Compound & Symmetry & Functional & Remark & net spin moment [μ_B/atom] \\
\hline
Cu2HfI6 & P1 & r2SCAN+D4 & - & 0.0 \\
Ba$_2$La$_2$Bi$_3$ & P1, No. 1 & r2SCAN+rVV10 & the magnetic order is undecided & 0.1 \\